DFT results

We ran r2SCAN+rVV10 on the reaction [C2H3O2]* + HfCpCl3 → Cl* + [C2H3O2]Hf(C5H5)Cl2* (HfCpCl3 = trichloro(cyclopentadienyl)hafnium) at a full inhibitor layer of acetic acid (bound by AcOH → C2H3O2* + ½ H2; 6.7 per nm²) on bare Cu(111) (1.48 nm² cell) and found that its transition-state Bader charge of the reacting Cu atom is 0.27 e, its transition-state Bader charge of the reacting O atom is -1.29 e, its transition-state Bader charge of the reacting Hf atom is 2.48 e and its transition-state Bader charge of the reacting Cl atom is -0.64 e.